LDA on r2SCAN+rVV10 geometries run on a shorted capacitor of wurtzite Al0.67Sc0.33N (0001) between Pt(111) electrodes, 8 cation planes thick, ordered alloy with zigzag chains of the rarer cation, fcc Pt strained to fit the film, abrupt single-domain model, with Al in place of the metal of the electrode's first plane at its top interface (remark: not checked against measurements; an electrode reconstructed; such voltages were far off in lab checks, mostly with the wrong sign) finished: internal bias voltage at zero displacement field (top minus bottom electron barrier height) = -0.23 V